DFT results

When TiNbV₂N₄ (P4/mmm) (-1% biaxial strain in the (110) plane) is calculated with DFT (r2SCAN), the average DOS within approximately ±0.2 eV of the Fermi level is 0.696 states/eV per atom, the E_strain is 4.300 meV per atom and the direction-averaged in-plane stress σ_ip (positive for tension) is -7.476 GPa.